Calculated properties

Formula & Symmetry & Case & Functional & Remark & Result & expt. \\
\hline
Sr2NbO4 & I4/mmm & neutral Nb vacancy, 35-atom cell & GGA-PBEsol & - & DOS near E$_{F}$ (about ±0.4 eV) 0.000 states/eV per atom & - \\
lanthanum diselenide (LaSe$_{2}$) & Immm, #71 & (100) surface plane, film 4.3 angstroms in thickness & HSE & doubtful: it includes the strain energy of another functional's geometry & specific surface energy 0.5 J/m² & - \\
TaWS$_{2}$Se$_{2}$ & R3m, #160 & chlorine on the selenium site ($\mathrm{Cl_{Se}}$) (next to 3 W), substitution level 1/8 & rVV10 & doubtful: the average over energy may be far from the value at the Fermi level itself, and can even change the other way & DOS near E$_{F}$ (about ±0.4 eV) 0.456 states/eV per atom & - \\
SrThBr6 & Pmma & sheet, 1 layer & HISS & - & ionization energy 7.9 eV & - \\
thortveitite-type indium germanate & C2/m, #12 & niobium on the indium site ($\mathrm{Nb_{In}}$), substitution level 1/6 & HISS & doubtful: the moment doesn't fit the electron count, so bands are partly filled on this k-mesh & computed widest band gap in the vicinity of the Fermi level 3.889 eV; computed energy gap between occupied and unoccupied states 0.000 eV; total spin moment m$_{s}$ of the cell 0.750 Bohr magnetons; largest single-site spin moment (m$_{max}$) 0.544 Bohr magnetons & undoped In2Ge2O7 (C2/m): band gap = 4.43 eV \\
ditantalum silicide (Ta$_{2}$Si) & Pnma, #62 & neutral silicon on the tantalum site ($\mathrm{Si_{Ta}}$) (9-fold site), supercell size: 24 atoms & OFR2 & - & DOS near E$_{F}$ (about ±0.4 eV) 0.370 states/eV per atom & - \\
Mg$_{4}$CuGa & C2/c, #15 & - & HSE & doubtful: it includes the strain energy of another functional's geometry & formation enthalpy -0.1 eV per atom & - \\
orthorhombic yttrium nickelate perovskite(001) surface & - & film 5.1 angstroms in thickness & GGA-PBEsol & - & largest single-site spin moment (m$_{max}$) 0.639 Bohr magnetons & - \\
Hf$_{2}$SnS$_{4}$Se$_{2}$ & P$\bar{3}$m1, #164 & - & MN15-L & - & computed widest band gap in the vicinity of the Fermi level 0.978 eV; computed energy gap between occupied and unoccupied states 0.978 eV & - \\
ZrNb$_{2}$N(100) surface & P4/nmm, #129 & film 8.2 angstroms in thickness & r²SCAN & - & mean NN distance 2.287 Å; slab thickness d between the centres of the outermost atoms 6.691 Å; shortest interatomic distance 1.967 Å & - \\
YScRuAg(110) surface & P4mm, #99 & film 7.0 angstroms in thickness & HSE & doubtful: it includes the strain energy of another functional's geometry & specific surface energy 1.4 J/m² & - \\
BaAuSn & P6$_{3}$/mmc, #194 & - & HSE & - & DOS near E$_{F}$ (about ±0.4 eV) 0.730 states/eV per atom & - \\
SrCaSe2S2 & Pnc2 & - & GGA-PBEsol & - & average volume per atom 23 Å³ per atom & - \\
Cu$_{12}$AlGe$_{3}$ & Im$\bar{3}$m, #229 & - & WC & - & DOS near E$_{F}$ (about ±0.4 eV) 0.314 states/eV per atom & - \\
Y$_{2}$Sb(010) surface & Pnma, #62 & film 8.6 angstroms in thickness & r²SCAN & - & mean NN distance 3.087 Å; slab thickness d between the centres of the outermost atoms 6.810 Å; shortest interatomic distance 3.022 Å & - \\
Pt$_{4}$Ni$_{4}$Ge$_{5}$Si$_{3}$ & Cm, #8 & neutral platinum on the germanium site ($\mathrm{Pt_{Ge}}$) (site 1 of 4), 32-atom cell, μ$_{i}$ = μ$_{i}$(pure element) & GGA-PBEsol & - & energy of formation 0.9 eV & - \\
barium cobaltite (BaCoO$_{3}$) & Cmcm, #63 & (100) surface plane, film 5.7 angstroms in thickness & PBEsol+DMFT & - & max. long-lived d moment (PM state) 2.543 Bohr magnetons; largest instantaneous d-shell magnetic moment 2.744 Bohr magnetons & - \\
Ti$_{2}$Sn & P6$_{3}$/mmc, #194 & bismuth on the titanium site ($\mathrm{Bi_{Ti}}$) (11-fold site), substitution level 1/24 & GGA-PBEsol & - & DOS near E$_{F}$ (about ±0.4 eV) 0.951 states/eV per atom & - \\
RbLaSiC$_{4}$N$_{8}$ & I$\bar{4}$, #82 & neutral nitrogen vacancy ($\mathrm{V_{N}}$) (3-fold site), supercell size: 30 atoms & AM05 & - & total spin moment m$_{s}$ of the cell 1 Bohr magnetons; largest single-site spin moment (m$_{max}$) 0.362 Bohr magnetons & - \\
Ni3Sn-type Ni$_{3}$In & - & - & GGA-PBEsol & doubtful: two programs disagree under PBEsol & reflectance (589 nm) 60.95 %; k (589 nm) 3.511 & - \\
Sc$_{2}$Au$_{3}$In & P$\bar{3}$m1, #164 & neutral scandium on the indium site ($\mathrm{Sc_{In}}$), 36-atom cell, μ$_{i}$ = μ$_{i}$(pure element) & GGA-PBEsol & - & energy of formation -0.6 eV & - \\
Ba$_{4}$ZnO(001) surface & Cmcm, #63 & film 10.7 angstroms in thickness & GGA-PBEsol & - & work function Φ 2.3 eV & - \\
RbCuTe$_{3}$(001) surface & C2/c, #15 & film 7.7 angstroms in thickness & r²SCAN+SOC & - & ionization energy 4.8 eV & - \\
ruthenium monoboride (RuB) & Immm, #71 & (010) surface plane, film 4.9 angstroms in thickness & HSE & - & work function Φ 5.6 eV & - \\